Q: What does HSE06 give for Ga₂V₂O₇ [No. 12]?
A: The largest spin moment on one atom is 1.106 μB.

Task: estimate the PBEsol result for Ba₂ThAg₂Se₅ [No. 12] (remark: without LO-TO splitting).
Answer: highest zone-center phonon frequency 201 cm-1

Q: What does TM give for the (010) facet of Bi₂Te₂Se [No. 11] (10.8 Å thick film) (remark: doubtful: the cell's symmetry or starting geometry may have kept it from a lower structure)?
A: The ionization energy is 5.1 eV.

Task: estimate the LDA result for the (100) facet of In₂Ga₃As₃Sb₂ [No. 44] (6.3 Å thick film).
Answer: electron affinity 4.7 eV